First-principles data

## the intermediate in the aqueous cleavage of the Si-Si bond of Si(SiH3)F2-SiH3 (a cluster model of silicon) by water, 2 further explicit waters, in pure water, associative path; at this point: adduct
ωB97M-V/SMD//B3LYP-D4 results
Si-Si Wiberg bond order (bond to the leaving group): 0.92
intrinsic atomic orbital charge on the central Si: 1.18 e
intrinsic atomic orbital charge on the leaving Si: 0.30 e
Si-O Wiberg bond order (new bond): 0.64

## second transition state in the aqueous cleavage of the Si-Si bond of SiH(OH)-Si on an edge of a ten-atom cage cut from silicon and capped with H, as on a (100) face (a cluster model of silicon) by NH2O⁻, 3 further explicit waters, etchant at 1 mol/L, associative path; at this point: Si-Si breaks
ωB97M-V/SMD//B3LYP-D4 results
Si-Si Wiberg bond order (bond to the leaving group): 0.10
intrinsic atomic orbital charge on the central Si: 1.20 e
intrinsic atomic orbital charge on the leaving Si: -0.41 e

## second transition state in the aqueous cleavage of the Si-Si bond of Si(OH)3-Si(SiH3)2GeH3 (a cluster model of SiGe) by water, 3 further explicit waters, in pure water, associative path; at this point: Si-Si breaks
ωB97M-V/SMD//B3LYP-D4 results
Si-Si Wiberg bond order (bond to the leaving group): 0.22
intrinsic atomic orbital charge on the central Si: 1.87 e
intrinsic atomic orbital charge on the leaving Si: -0.48 e

## intermediate in the aqueous oxidation of the Si-Si bond of Si(OH)3-SiH2OH (a cluster model of silicon) by peracetic acid, 3 further explicit waters, etchant at 1 mol/L, multistep oxidation; at this point: with the bond whole
ωB97M-V/SMD//B3LYP-D4 results
Si-Si Wiberg bond order (bond to the leaving group): 0.84
intrinsic atomic orbital charge on the central Si: 1.49 e
intrinsic atomic orbital charge on the leaving Si: 0.76 e